{"compound": "α-cristobalite SiO2(101) with 4.9 single silanols per nm²", "system": "band of the Si-O stretch of O bonded to Si and Ta (mixed with the motion of the slab's own bonds; one mode per cell) at the reacting site before the step Ta-O-H* + HfCl4 → Ta-O-HfCl3* + HCl (earlier: TaCl5 binds at O-H and loses Cl as HCl, then H2O replaces the grafted group's Cl with OH, releasing HCl (four times)), 1.6 nm² cell", "method": "rev-vdW-DF2", "remark": "not checked against measurements", "integrated IR absorption intensity per cell, polarised along the surface normal [km/mol]": 410}